DFT results

According to BEEF-vdW, rhombohedral Sn3TeSe8 (No. 166) has a formation energy of -0.24 eV per atom.